DFT results

We ran WC on Ba$_2$Ag$_2$SeTeF$_2$ (space group P4mm, No. 99) and found that its electron effective mass is 0.25 m_e. When Zr$_2$CN$_4$ (space group P$\bar{3}$m1, No. 164) is calculated with r2SCAN, the electron effective mass is 0.73 m_e. When CdPb$_3$S$_3$Se (space group R3m, No. 160) is calculated with r2SCAN, the electron effective mass is 0.27 m_e. When Cs2PoI6 (space group I4/m) is calculated with r2SCAN, the electron effective mass is 0.33 m_e. We ran HSE06 on In4LiI5 (space group R-3m) and found that its electron effective mass is 0.37 m_e. When CsKLi$_2$Te$_2$ (space group P4mm, No. 99) is calculated with HSE06, the electron effective mass is 0.27 m_e. When CaHfIrAl (space group F$\bar{4}$3m, No. 216) is calculated with HSE06, the electron effective mass is 0.82 m_e. We ran r2SCAN on LiHfNO (space group Pmmn, No. 59) and found that its electron effective mass is 0.60 m_e.